First-principles data

crystal; space group; case; functional; remark; result
cadmium telluride; -; B interstitial, at the lowest point of the migration energy curve; DD-r2SCAN; not checked against measurements; "V_rel (q = +3, EF = VBM) 62.2 Å^3; V_rel (q = +3, EF = CBM) 102.4 Å^3"
germanium; -; Ag on a lattice site, global-minimum configuration found for each charge state; r2SCAN; the spin is unsure; "V_rel (q = -1, EF = VBM) 5.5 Å^3; V_rel (q = -1, EF = CBM) -2.0 Å^3; lower bound over defect orientations of the formation energy change per unit tensile biaxial strain in the (001) plane, charge -1, Fermi level at VBM -157 meV/%; maximum dE_f/dε over defect orientations for biaxial tensile strain in the (001) plane, q = -1, EF at the VBM 31 meV/%; lowest slope of formation energy vs. tensile strain among defect orientations, uniaxial stress along [110], charge -1, Fermi level at the valence band maximum -77 meV/%; maximum strain derivative of the defect formation energy over orientations, uniaxial tension along [110], charge state -1, Fermi level at the VBM 15 meV/%"
3C-silicon carbide; -; N-vacancy pair (N_C–V_Si), global-minimum configuration found for each charge state; HSE06; "the spin is unsure; not checked against measurements"; "V_rel (q = -1, EF = VBM) -0.2 Å^3; V_rel (q = -1, EF = CBM) 0.2 Å^3; slope of defect formation energy vs. (001) biaxial tensile strain, charge state -1, Fermi level at VBM 4 meV/%; lowest slope of formation energy vs. tensile strain among defect orientations, uniaxial stress along [110], charge -1, Fermi level at the valence band maximum -32 meV/%; maximum strain derivative of the defect formation energy over orientations, uniaxial tension along [110], charge state -1, Fermi level at the VBM 36 meV/%"
alpha-alumina; R-3c, rhombohedral; C-Ga pair (C_Al–Ga_Al), global-minimum configuration found for each charge state; HSE06; not checked against measurements; "V_rel (q = +3, EF = VBM) 8.9 Å^3; V_rel (q = +3, EF = CBM) 33.6 Å^3"
alpha-quartz germanium dioxide; P3121, trigonal; Hf-vacancy pair (Hf_Ge–V_Ge), global-minimum configuration found for each charge state; r2SCAN; not checked against measurements; "Ω_rel at q = 0 -17.3 Å^3; rate of change of formation energy with (001) in-plane biaxial tensile strain at charge 0 124 meV/%; minimum ∂E_form/∂ε over orientations, uniaxial tension along [100] with lateral relaxation, charge state 0 -18 meV/%; strain derivative of the defect formation energy for uniaxial stress along [100] (tensile strain positive), charge state 0, maximum over defect orientations 105 meV/%"
cubic boron arsenide; -; As-Si pair (As_B–Si_B), global-minimum configuration found for each charge state; DD-r2SCAN; not checked against measurements; "Ω_rel at q = 0 30.4 Å^3; (dE_f/dε_∥)_min over orientations, (001) biaxial strain, tension positive, q = 0 -466 meV/%; largest (most positive or least negative) strain derivative of the formation energy among defect orientations, (001) biaxial tension, q = 0 -338 meV/%; minimum ∂E_form/∂ε over orientations, uniaxial tension along [110] with lateral relaxation, charge state 0 -238 meV/%; strain derivative of the defect formation energy for uniaxial stress along [110] (tensile strain positive), charge state 0, maximum over defect orientations -122 meV/%"
BN; F-43m; interstitial Sb, in the lowest form on its migration path; HSE06; "depends on the cell's size; a rival form or path lies close; not checked against measurements"; "V_rel (q = +3, EF = VBM) 23.9 Å^3; V_rel (q = +3, EF = CBM) 25.5 Å^3"
β-gallium oxide; C2/m, monoclinic; Ca-Li pair (Ca_Ga–Li_i), global-minimum configuration found for each charge state; HSE06; not checked against measurements; "V_rel (q = +1, EF = VBM) 19.3 Å^3; V_rel (q = +1, EF = CBM) 26.7 Å^3"
zinc selenide; -; As dopant on a Se site, global-minimum configuration found for each charge state; DD-r2SCAN; not checked against measurements; "Ω_rel at q = 0 1.8 Å^3; rate of change of formation energy with (001) in-plane biaxial tensile strain at charge 0 -6 meV/%; minimum ∂E_form/∂ε over orientations, uniaxial tension along [110] with lateral relaxation, charge state 0 -17 meV/%; strain derivative of the defect formation energy for uniaxial stress along [110] (tensile strain positive), charge state 0, maximum over defect orientations 11 meV/%"
monoclinic zirconia; P21/c, monoclinic; Sc-Ta pair (Sc_Zr–Ta_Zr), global-minimum configuration found for each charge state; HSE06; not checked against measurements; "V_rel (q = +1, EF = VBM) -4.5 Å^3; V_rel (q = +1, EF = CBM) -5.1 Å^3"
beta-silicon nitride; -; C-Mg pair (C_N–Mg_Si), global-minimum configuration found for each charge state; DD-r2SCAN; not checked against measurements; Ω_rel at q = 0 9.4 Å^3
anatase (titanium dioxide); -; N-Y pair (N_O–Y_Ti), global-minimum configuration found for each charge state; HSE06; not checked against measurements; "V_rel (q = +1, EF = VBM) 21.6 Å^3; V_rel (q = +1, EF = CBM) 21.4 Å^3"
α-quartz silica; -; Al-B pair (Al_Si–B_Si), global-minimum configuration found for each charge state; HSE06; not checked against measurements; "V_rel (q = -1, EF = VBM) -1.8 Å^3; V_rel (q = -1, EF = CBM) -18.6 Å^3"
gallium nitride; -; Cd-P pair (Cd_Ga–P_N), global-minimum configuration found for each charge state; DD-r2SCAN; not checked against measurements; "Ω_rel at q = 0 20.9 Å^3; rate of change of formation energy with (001) in-plane biaxial tensile strain at charge 0 -366 meV/%; minimum ∂E_form/∂ε over orientations, uniaxial tension along [100] with lateral relaxation, charge state 0 -182 meV/%; strain derivative of the defect formation energy for uniaxial stress along [100] (tensile strain positive), charge state 0, maximum over defect orientations -94 meV/%"
titanium trialuminide; I4/mmm, tetragonal; Cl on Al's site near Al on Ti's site, Al3Ti-type structure; r2SCAN; -; "point-defect relaxation volume from a 256-site supercell calculation 5.2 Å^3; shortest defect–Ti distance 2.42 Å; net atomic charge of the Cl defect atom from Bader analysis -0.98 e"
aluminum nitride; -; S-Sc pair (S_N–Sc_Al), global-minimum configuration found for each charge state; r2SCAN; not checked against measurements; "V_rel (q = +1, EF = VBM) 18.9 Å^3; V_rel (q = +1, EF = CBM) 25.7 Å^3; slope of defect formation energy vs. (001) biaxial tensile strain, charge state +1, Fermi level at VBM -375 meV/%; strain derivative of the defect formation energy under uniaxial tension along [100], charge state +1, Fermi level at the VBM -134 meV/%"
wurtzite ZnO; P63mc; Ag on Zn's site next to Li on Zn's site, in its lowest form at each charge; DD-r2SCAN; "the pair may not be bound; not checked against measurements"; "V_rel (q = -2, EF = VBM) 3.7 Å^3; V_rel (q = -2, EF = CBM) -1.3 Å^3; slope of defect formation energy vs. (001) biaxial tensile strain, charge state -2, Fermi level at VBM -28 meV/%; lowest slope of formation energy vs. tensile strain among defect orientations, uniaxial stress along [100], charge -2, Fermi level at the valence band maximum -8 meV/%; maximum strain derivative of the defect formation energy over orientations, uniaxial tension along [100], charge state -2, Fermi level at the VBM -6 meV/%"
zinc-blende InP; F-43m; Si on In's site next to a vacancy of P, in its lowest form at each charge; r2SCAN; -; "V_rel (q = +1, EF = VBM) -22.5 Å^3; V_rel (q = +1, EF = CBM) -8.8 Å^3; lower bound over defect orientations of the formation energy change per unit tensile biaxial strain in the (001) plane, charge +1, Fermi level at VBM 68 meV/%; maximum dE_f/dε over defect orientations for biaxial tensile strain in the (001) plane, q = +1, EF at the VBM 126 meV/%; lowest slope of formation energy vs. tensile strain among defect orientations, uniaxial stress along [110], charge +1, Fermi level at the valence band maximum -1 meV/%; maximum strain derivative of the defect formation energy over orientations, uniaxial tension along [110], charge state +1, Fermi level at the VBM 126 meV/%"
monoclinic HfO2; P21/c; S on O's site next to Sn on Hf's site, in its lowest form at each charge; HSE06; not checked against measurements; "Ω_rel at q = 0 8.1 Å^3; rate of change of formation energy with (001) in-plane biaxial tensile strain at charge 0 -214 meV/%; slope of defect formation energy vs. axial tensile strain, uniaxial stress in the [100] direction, q = 0 -35 meV/%"
cubic yttrium oxide; -; Al-O pair (Al_Y–O_i), global-minimum configuration found for each charge state; HSE06; not checked against measurements; "V_rel (q = +2, EF = VBM) -3.2 Å^3; V_rel (q = +2, EF = CBM) 6.1 Å^3; lower bound over defect orientations of the formation energy change per unit tensile biaxial strain in the (001) plane, charge +2, Fermi level at VBM -47 meV/%; maximum dE_f/dε over defect orientations for biaxial tensile strain in the (001) plane, q = +2, EF at the VBM 171 meV/%; lowest slope of formation energy vs. tensile strain among defect orientations, uniaxial stress along [110], charge +2, Fermi level at the valence band maximum -40 meV/%; maximum strain derivative of the defect formation energy over orientations, uniaxial tension along [110], charge state +2, Fermi level at the VBM 97 meV/%"
rutile tin dioxide; -; Fe dopant on a Sn site, global-minimum configuration found for each charge state; DD-r2SCAN; not checked against measurements; "V_rel (q = +1, EF = VBM) -9.2 Å^3; V_rel (q = +1, EF = CBM) -0.6 Å^3"
zinc-blende GaAs; F-43m; Ir on Ga's site, in its lowest form at each charge; HSE06; -; "V_rel (q = +1, EF = VBM) -2.0 Å^3; V_rel (q = +1, EF = CBM) 16.7 Å^3; lower bound over defect orientations of the formation energy change per unit tensile biaxial strain in the (001) plane, charge +1, Fermi level at VBM -24 meV/%; maximum dE_f/dε over defect orientations for biaxial tensile strain in the (001) plane, q = +1, EF at the VBM 28 meV/%; lowest slope of formation energy vs. tensile strain among defect orientations, uniaxial stress along [110], charge +1, Fermi level at the valence band maximum -44 meV/%; maximum strain derivative of the defect formation energy over orientations, uniaxial tension along [110], charge state +1, Fermi level at the VBM 21 meV/%"
ordered Hf0.5Zr0.5O2; Pc, monoclinic; La-Y pair (La_Hf–Y_Hf), chemically ordered alloy, most stable configuration at every charge state; HSE06; "the pair may not be bound; not checked against measurements"; "V_rel (q = -2, EF = VBM) 22.6 Å^3; V_rel (q = -2, EF = CBM) 19.1 Å^3; slope of defect formation energy vs. (001) biaxial tensile strain, charge state -2, Fermi level at VBM -379 meV/%; strain derivative of the defect formation energy under uniaxial tension along [100], charge state -2, Fermi level at the VBM -63 meV/%"